Calculated properties

At the PBEsol+SOC level, orthorhombic Ti6TaIn5 (space group Cmmm) shows a density of states within about 0.4 eV of the Fermi energy of 0.963 states/eV per atom.

According to HLE17, an atomically thin sheet of monoclinic ZrNb2Te6 (space group C2/m) (1L) has a workfunction of 5.90 eV.

According to r²SCAN, the (10-11) surface of CdCo2F6 (space group P-31m) (13.2 Å film) has a calculated band gap of 1.69 eV.

According to HSE, the trigonal Mn3Rh2Pt(10-10) surface (space group P-3m1) (11.1 Å thick film) has a calculated band gap of 0.00 eV.

At the GGA-PBEsol level, the rhombohedral ZnAlAsS(11-20) surface (space group R3m) (5.9 Å thick film) shows an electron affinity of 4.53 eV.

At the SevenNet-l3i5 (machine-learned potential) level, indium substituting for cadmium (next to 4 Te) in triclinic ordered Cd0.6Hg0.4S0.2Te0.8 (space group P1) (1 out of 9) shows an energy of substitution of 0.18 eV.

At the r²SCAN level, a neutral Zn vacancy (site 2 of 5) in Cd5Zn5S8Se2 (space group Cm) (40-atom cell, from the pure elements) shows an E_form of 4.48 eV.

According to HSE12, indium substituting for cadmium (site 2 of 4) in trigonal Cd4Zn2S3Te3 (space group P3m1) (1 out of 12) has a calculated maximum bandgap in the neighbourhood of the Fermi energy of 0.547 eV and a calculated HOMO-LUMO gap of 0.000 eV.